DFT results

DFT-r2SCAN gives CaCd2Sb2 (#12) a computed band gap Eg of 0.53 eV.

DFT-PBEsol gives ZnCdGa4O8 (#216) a density ρ of 6.316 g/cm³, a mean nearest-neighbour (NN) spacing of 2.005 Å, a cell parameter a of 8.504 Å, a mean bond length at the Cd site for 4-fold coordination of 2.102 Å and a mean bond length at the Zn site for 4-fold coordination of 2.016 Å.

DFT-PBE gives the (100) surface of FeB-type hafnium monosilicide (t_film = 13.8 Å) a mean nearest-neighbour (NN) spacing of 2.573 Å, a slab thickness between the outermost nuclei of 12.17 Å and a separation of the closest pair of atoms of 2.443 Å.

PBE+D3 predicts that Ge2Si3C3Sn2 (#156) has a DOS within ~0.4 eV of EF of 0.085 states/eV per atom.